Simulation summary

Within GGA-PBEsol, the band of the O-H stretch of hydrogen-bonded OH bonded to two Hf (one mode per cell) at the reacting site after the step O-H* + SiMe2(NMe2)2 → O-SiMe2(NMe2)* + HNMe2 on hydroxylated m-HfO2(-111) surface (OH coverage: 2.3 nm⁻² terminal, 2.3 nm⁻² bridging) (cell area 1.3 nm²) (remark: such values missed their lab check in r2SCAN+rVV10; the product may have lower forms) is found to have an ω_harm of 3346 cm⁻¹.
Within r2SCAN on r2SCAN+rVV10 geometries, reacted Si(OEt)4 (split into C6H15O3Si (on Si) and C2H5O (on Si)) on bare Si(100), with buckled dimers (p(2×2)) (coverage 0.85 per nm²) (remark: other products may be lower) is found to have a change in the vacuum energy level from the adsorbate-free to the adsorbate-covered surface of -1.52 eV.
gaseous B(OMe) (name: methoxoboron) was studied in ωB97X-D3(BJ), where its B–O distance equals 1.286 Å.
Within r²SCAN, Sb on In's site in wurtzite InN (P63mc) (charge +2) is found to have a Sb off-centering distance d_off of 0.00 Å.